DFT results

## Ag2ZrP2 [P-3m1]
r²SCAN results
lowest zone-center optical phonon frequency (negative if imaginary): 77.89 cm⁻¹

## ZrIr₂Zn [P4/mmm]
HSE12s results
remark: without LO-TO splitting
highest optical phonon frequency at Γ: 224 cm⁻¹